[r²SCAN] RuWHfC (space group P-6m2), Mo substitutional on W, 1 of 8 replaced: unit-cell parameter a = 3.055 Å, lattice parameter c = 13.64 Å, average distance from the dopant site to its 3 nearest neighbors = 2.127 Å, relative change in mean atomic volume = 0.010 %